DFT results

DFT-HSE06 predicts that NbSe2 (P-6m2, hexagonal) (layer: kind 1 of 3) has a calculated single-layer band gap of 0.50 eV.

r²SCAN+rVV10 predicts that ZrGeSeS3 (Cmc21, orthorhombic) has a calculated single-layer band gap of 1.18 eV and a calculated smallest direct gap of the isolated layer of 1.22 eV.

DFT-HSE06 predicts that C14H14MnN2O5S2 (C2/c, monoclinic) has a calculated single-layer band gap of 3.56 eV.

DFT-HSE06 gives NpHICl (R3m, rhombohedral) a calculated single-layer band gap of 3.51 eV.

DFT-HSE06 gives RhIrCl6 (C2, monoclinic) a calculated single-layer band gap of 3.05 eV.

r²SCAN+rVV10 gives Zn(C2NF3)2(AsF6)2 (P21/c, monoclinic) a calculated single-layer band gap of 6.45 eV.

r²SCAN+rVV10 predicts that Ti2AsTe6 (C2/m, monoclinic) has a calculated single-layer band gap of 0.00 eV.

DFT-HSE06 predicts that CrSe2 (P63/mmc) has a calculated single-layer band gap of 0.57 eV.

DFT-HSE06 gives C13H12Cl2N4OPb (P-1, triclinic) a calculated single-layer band gap of 3.04 eV.

r²SCAN+rVV10 gives PuSBr (Pmmn, orthorhombic) a calculated single-layer band gap of 0.76 eV and a calculated Eg (monolayer, with SOC) of 0.63 eV.

DFT-HSE06 predicts that Zr2TiS6 (C2/m, monoclinic) has a calculated single-layer band gap of 1.51 eV.

r²SCAN+rVV10 predicts that InSe (P63/mmc, hexagonal) has a calculated single-layer band gap of 2.06 eV and a calculated smallest direct gap of the isolated layer of 2.13 eV.

DFT-HSE06 gives YPS4 (P-1) a calculated single-layer band gap of 3.32 eV.

r²SCAN+rVV10 gives Cu2As2Se5 (C2/m, monoclinic) a calculated single-layer band gap of 0.00 eV.

DFT-HSE06 predicts that HfS2 (P-3m1, trigonal) has a calculated single-layer band gap of 2.13 eV.

DFT-HSE06 predicts that Na2TiCl6 (R-3, rhombohedral) has a calculated single-layer band gap of 3.79 eV.

DFT-HSE06 predicts that BiRuO5 (P1, triclinic) has a calculated single-layer band gap of 1.19 eV.

DFT-HSE06 predicts that CuC3NH4I (P-1, triclinic) has a calculated single-layer band gap of 1.85 eV.

DFT-HSE06 predicts that ZrTeSe2 (P21/m, monoclinic) has a calculated single-layer band gap of 0.55 eV.

r²SCAN+rVV10 predicts that ZnSn4Sb5 (R3m, rhombohedral) has a calculated single-layer band gap of 0.00 eV.

r²SCAN+rVV10 predicts that Mn2TeS6 (C2/m) has a calculated single-layer band gap of 0.58 eV, a calculated smallest direct gap of the isolated layer of 0.69 eV and a calculated Eg (monolayer, with SOC) of 0.57 eV.

r²SCAN+rVV10 predicts that C12H13O9Rb (P-1, triclinic) has a calculated single-layer band gap of 4.50 eV and a calculated smallest direct gap of the isolated layer of 4.52 eV.

DFT-HSE06 predicts that MgAs2Se4 (R-3m) has a calculated single-layer band gap of 1.35 eV.

r²SCAN+U+rVV10 predicts that MnSnCl4 (Pmn21, orthorhombic) has a calculated single-layer band gap of 4.18 eV and a calculated Eg (monolayer, with SOC) of 4.05 eV.

r²SCAN+rVV10 predicts that BaMgBiI (R-3m) has a calculated single-layer band gap of 1.58 eV, a calculated smallest direct gap of the isolated layer of 1.68 eV and a calculated Eg (monolayer, with SOC) of 1.05 eV.

DFT-HSE06 predicts that Li2TeCl6 (P-31m, trigonal) has a calculated single-layer band gap of 3.80 eV.

DFT-HSE06 predicts that GaSiPS (P3m1, trigonal) has a calculated single-layer band gap of 2.70 eV.

DFT-HSE06 predicts that Ag2CoBr4 (I-42m, tetragonal) has a calculated single-layer band gap of 3.76 eV.

r²SCAN+rVV10 predicts that BaCa2Ir (Cmcm) has a calculated single-layer band gap of 0.00 eV.

DFT-HSE06 predicts that SnGeS3 (P21/c, monoclinic) has a calculated single-layer band gap of 2.73 eV.

r²SCAN+rVV10 gives CuAuBr4 (C2/c, monoclinic) a calculated single-layer band gap of 0.39 eV, a calculated smallest direct gap of the isolated layer of 0.43 eV and a calculated Eg (monolayer, with SOC) of 0.40 eV.

r²SCAN+rVV10 gives LiClO2 (P42/ncm, tetragonal) a calculated single-layer band gap of 3.94 eV.